AM05 run on breyite (CaSiO3) in P-1, calcium-site bismuth (site 1 of 3), 1 in 6 finished: net spin magnetization integrated over the cell = 0.999 Bohr magnetons, maximum site-projected spin moment = 0.575 Bohr magnetons
r2SCAN run on SrInP in P3m1, neutral In vacancy, 27-atom cell finished: mean outward displacement of first-shell atoms from the defect site = 0.063 angstrom, largest host-atom relaxation distance = 0.235 angstrom
PBEsol run on In4GeS3 (100) in Pmmn, 11.1 Å film finished: surface formation energy = 0.32 J m⁻²
HSE06 run on CuSmSi in P6_3/mmc finished: average DOS within approximately ±0.2 eV of the Fermi level = 0.417 states/eV per atom, spin polarisation in the vicinity of the Fermi level = 67.68 %, maximum site-projected spin moment = 5.141 Bohr magnetons
PBEsol run on Ni6CrSb in P4/mmm, neutral hydrogen interstitial, 32-atom cell finished: average DOS within approximately ±0.4 eV of the Fermi level = 0.992 states/eV per atom, spin polarisation in the vicinity of the Fermi level = 36.27 %, net spin magnetization integrated over the cell = 10.05 Bohr magnetons, maximum site-projected spin moment = 1.977 Bohr magnetons
r2SCAN run on IrRhZnSn in F-43m, (110) surface, 6.6 Å film finished: average distance from each atom to its closest neighbor = 2.635 angstrom, film thickness t from the outermost nuclear positions = 4.714 angstrom, shortest interatomic contact = 2.573 angstrom
LDA run on Rh2PdS4 in I4_1/amd, neutral sulfur antisite on the rhodium site, 28-atom cell finished: average DOS within approximately ±0.4 eV of the Fermi level = 0.501 states/eV per atom
MACE-MPA-0 (machine-learned potential) run on Cu5Ni (11-20) in P-3m1, 6.3 Å film finished: surface formation energy = 1.68 J m⁻²
rev-vdW-DF2 run on Pd2Ta (010) in Immm, 9.6 Å film finished: electron work function = 4.70 eV
HSE12s run on Ru2HfGe (110) in Fm-3m, 8.8 Å film finished: electron work function = 4.07 eV
r2SCAN run on TaTlRa2O6 in Fm-3m, thallium-site tin, 1 in 4 finished: a-axis lattice constant = 8.520 angstrom, avg. dopant–NN distance (6 neighbors) = 2.145 angstrom, change in cell volume per atom = 0.058 %
PBEsol run on AlAgS2 in P3m1, silver-site bismuth, 1 in 9 (remark: doubtful: the moment doesn't fit the electron count, so bands are partly filled on this k-mesh) finished: net spin magnetization integrated over the cell = 1.402 Bohr magnetons, maximum site-projected spin moment = 0.225 Bohr magnetons
HSE06 run on Zr4N3 in I4/mmm, neutral N interstitial, 35-atom cell, N-rich (remark: doubtful: it includes the strain energy of another functional's geometry) finished: energy of formation = -3.98 eV
PBEsol run on Au2Y (001) in I4/mmm, 17.9 Å film finished: average DOS within approximately ±0.2 eV of the Fermi level = 0.509 states/eV per atom
PBEsol run on TiSi, (010) film, about 8 Å thick, with Hf for the outermost Ti finished: average distance from each atom to its closest neighbor = 2.631 angstrom, vertical height h between the lowest and highest atoms = 6.694 angstrom, substituent–host nearest-neighbor distance in the film = 2.637 angstrom
r2SCAN run on Ti2Hf7Ni9 in Cm finished: calculated Eg = 0.00 eV
PET-MAD-S 1.6 (machine-learned potential) run on Rh6SrGeAs3 in P-6m2, arsenic-site tin, 1 in 9 finished: substitution energy = 0.57 eV
SOGGA11 run on ordered Ge0.875Si0.125 in P2_1/m, neutral silicon antisite on the germanium site (site 5 of 7), 64-atom cell, Ge-rich (remark: doubtful: it includes the strain energy of another functional's geometry) finished: energy of formation = -0.09 eV
vdW-DF2 run on Ag2Au9Pd in P4/mmm, neutral gold vacancy (site 3 of 4), 24-atom cell finished: average DOS within approximately ±0.4 eV of the Fermi level = 0.292 states/eV per atom
r2SCAN run on Fe2Sr2LiN3 in C2/c, neutral strontium vacancy, 32-atom cell finished: average DOS within approximately ±0.4 eV of the Fermi level = 0.155 states/eV per atom, spin polarisation in the vicinity of the Fermi level = -0.77 %, net spin magnetization integrated over the cell = 0.281 Bohr magnetons, maximum site-projected spin moment = 2.462 Bohr magnetons
EV93 run on BaAs3 (010) in P2_1/c, 3.9 Å film finished: calculated Eg = 0.00 eV
r2SCAN-L run on RuTaTi4 in C2/m finished: calculated Eg = 0.00 eV
r2SCAN run on ScGeO (100) in P4/nmm, 5.5 Å film (remark: doubtful) finished: average DOS within approximately ±0.2 eV of the Fermi level = 0.232 states/eV per atom
AM05 run on SnYMg2N in P4/mmm, neutral yttrium vacancy, 30-atom cell, from the pure elements (remark: doubtful: it includes the strain energy of another functional's geometry) finished: energy of formation = 4.44 eV